- Au$_3$Ag$_2$ in P4/m, point defect $\mathrm{V_{Au}}$ (q = 0) (next to 6 Ag and 6 Au), calculated in a cell of 30 atoms: r2SCAN meta-GGA DOS near E$_F$ (about ±0.4 eV) 0.255 states/eV per atom
- NaHg in Cmcm, (001) surface, 5.1 Å film: DFT (PBEsol) (remark: doubtful) work function Φ 2.74 eV
- Co$_5$Ni$_3$Ag$_2$ in P3m1: PET-OMat-S (machine-learned potential) formation energy from the elements 0.20 eV atom⁻¹
- Y$_2$Pd$_2$Ga$_3$ in C2/m, point defect $\mathrm{V_{Ga}}$ (q = 0) (6-fold site), calculated in a cell of 28 atoms: r2SCAN meta-GGA DOS near E$_F$ (about ±0.4 eV) 0.574 states/eV per atom
- α′-Ag3In in Pm-3m, Zn substituting for Ag, 1 in 24: DFT (PBEsol) (remark: doubtful) DOS near E$_F$ (about ±0.4 eV) 0.301 states/eV per atom
- La$_3$Cu$_4$P$_4$O$_2$ in I4/mmm, (101) surface plane, film thickness 7.9 Å: N12 work function Φ 3.97 eV
- BiInF$_6$ in R$\bar{3}$: PET-MAD-S 1.6 (machine-learned potential) (remark: doubtful: it relaxed to a cell whose proportions differ from the given one's by over 8%) C$_{44}$ 27.37 GPa, Poisson's ratio (Hill) 0.175, longitudinal sound velocity v$_l$ (polycrystalline) 2.511 km s⁻¹, transverse wave speed c$_T$ in a polycrystalline solid 1.576 km s⁻¹, Debye temperature from elastic constants 203.8 K
- ZnIn$_3$AsTe$_4$ in P1: r2SCAN meta-GGA a-axis length 6.201 Å, unit-cell edge length b 7.570 Å, unit-cell parameter c 7.599 Å
- Ba2Cu2Cd2S5 in C2/m, (100) surface, 13.2 Å film: DFT (PBEsol) surface energy σ 0.49 J/m^2
- BiSbSi$_2$O$_7$ in C2: SevenNet-0+D3(BJ) (machine-learned potential) (remark: doubtful: the cell and its end members may not have kept one structure) energy of mixing ΔE$_{mix}$ (reference states: Bi$_2$Si$_2$O$_7$ and Sb$_2$Si$_2$O$_7$, both in space group C2/m) -7.832 meV/atom
- Pb$_2$PdCl$_6$ in P2$_1$/c, (001) surface plane, film thickness 8.1 Å: r2SCAN meta-GGA EA 4.85 eV
- La5AlSe8 in I-4, neutral La vacancy (site 2 of 2), 28-atom cell, from the pure elements: WC (remark: doubtful: it includes the strain energy of another functional's geometry) defect formation enthalpy ΔH$_f$ 3.49 eV
- WAlO$_4$ in P2$_1$/c, (010) surface plane, film thickness 6.8 Å: HSE06 hybrid DFT theoretical band gap E$_g$ 0.00 eV
- IrNi3B2 in C2/m: DFT (PBEsol) Debye temperature from elastic constants 345.8 K
- cubic Laves phase TaCr$_2$, point defect $\mathrm{Au_{Ta}}$, 1 in every 8 substituted: WC DOS near E$_F$ (about ±0.4 eV) 0.940 states/eV per atom
- Fe$_2$Ni$_7$ in P$\bar{3}$1m, (0001) surface plane, film thickness 6.0 Å: optB88-vdW magnetic moment per atom 1.13 Bohr magnetons per atom
- V$_3$S$_5$ in P$\bar{1}$, point defect $\mathrm{Hf_{V}}$ (site 2 of 4), 1 in every 12 substituted: r2SCAN meta-GGA (remark: doubtful) DOS near E$_F$ (about ±0.4 eV) 0.430 states/eV per atom, spin polarization near E$_F$ 33.85 %, net μ$_{spin}$ per cell 12.01 Bohr magnetons, largest on-site spin moment 1.817 Bohr magnetons
- MnTe2 in Pa-3, (001) surface, 6.3 Å film: SevenNet-l3i5 (machine-learned potential) surface energy σ 0.24 J/m^2
- B3 AlAs, (110) surface plane, film thickness 12.1 Å: PBE0@PBE theoretical lowest direct bandgap 2.926 eV; vs observed: bulk AlAs (cubic, F-43m): smallest direct gap = 2.95 eV
- Sc4Au2AgGa in R-3m, (11-20) surface, 11.9 Å film: r2SCAN meta-GGA DOS near E$_F$ (about ±0.2 eV) 0.751 states/eV per atom
- La$_3$AuS$_6$ in P$\bar{1}$, point defect $\mathrm{Y_{La}}$ (7-fold site), 1 in every 9 substituted: r²SCAN+rVV10 theoretical maximum gap around the Fermi energy 1.123 eV, theoretical HOMO-LUMO gap 1.123 eV
- TaSn2 in I4/mcm, (101) surface, 10.8 Å film: HSE06 hybrid DFT theoretical band gap E$_g$ 0.00 eV
- L12 Ni$_3$Sn: HISS DOS near E$_F$ (about ±0.4 eV) 0.430 states/eV per atom
- Y3Zr3TaN8 in R-3m, Nb substituting for Zr, 1 in 12: PET-OMAD-S (machine-learned potential) substitution energy E$_{sub}$ 1.51 eV